DFT results

Task: estimate the r²SCAN result for VNbHfSrO8 [No. 8].
Answer: formation energy -3.12 eV per atom